* PdSeO4 (C2/c): r2SCAN formation energy -0.55 eV/atom
* EuCO3 (No. 186): r²SCAN+U, with Eu²⁺ and U = 5 eV position of the lowest unoccupied 4f level (r2SCAN+U) 12.8 eV, position of the highest occupied 4f level (r2SCAN+U) 2.0 eV
* Cs6NaSbPo (P-6): r²SCAN+rVV10 atomic volume 60.1 Å3/atom
* CsHoF4 (C2/m): r²SCAN+rVV10 atomic volume 19.6 Å3/atom